Calculated properties

| formula | system | functional | remark | result |
|---|---|---|---|---|
| TiN/Al0.67Sc0.33N/TiN stack in short circuit ((0001)-oriented wurtzite film, Ti-terminated (111) electrodes) | 8 cation planes thick, ordered alloy with zigzag chains of the rarer cation, rock-salt TiN strained to fit the film, abrupt single-domain model, polarized from bottom to top, with one N vacancy in the layer of cation plane 4 from the bottom, one per 55 Å², neutral cell | LDA on r2SCAN+rVV10 geometries | not checked against measurements; the electrode is strained by up to 5.6% | uncorrected vacancy formation energy referenced to N2 at 0 K 4.88 eV |
| wurtzite AlN(0001) capacitor with shorted WSi2(110) electrodes | 8 cation planes thick, tetragonal WSi2 strained to fit the film, abrupt single-domain model, polarized from bottom to top, with one N vacancy in the outermost layer at the bottom interface, one per 75 Å², neutral cell | PBEsol on r2SCAN+rVV10 geometries | not checked against measurements; an electrode reconstructed | uncorrected vacancy formation energy referenced to N2 at 0 K 3.01 eV |
| TaN/Al0.67Sc0.33N/TaN stack in short circuit ((0001)-oriented wurtzite film, Ta-terminated (111) electrodes) | 8 cation planes thick, ordered alloy with zigzag chains of the rarer cation, rock-salt TaN strained to fit the film, abrupt single-domain model, polarized from bottom to top, with one N vacancy in the outermost layer at the bottom interface, one per 55 Å², neutral cell | LDA on r2SCAN+rVV10 geometries | not checked against measurements; the electrode is strained by up to 5.4%; an electrode reconstructed | uncorrected vacancy formation energy referenced to N2 at 0 K 3.22 eV |
| (001)-oriented polar orthorhombic Hf0.5Zr0.5O2 (space group Pca2_1) between short-circuited titanium-terminated TiN(111) electrodes | 8 cation planes thick, ordered alloy, rock-salt TiN strained to fit the film, abrupt single-domain model, polarization counted from cubic fluorite, polarized from bottom to top, with one O vacancy between cation planes 2 and 3 from the bottom, on a site that is fourfold in the bulk, one per 79 Å², neutral cell | RPBE on r2SCAN+rVV10 geometries | not checked against measurements; the film became distorted at an interface | uncorrected vacancy formation energy referenced to O2 at 0 K 5.51 eV |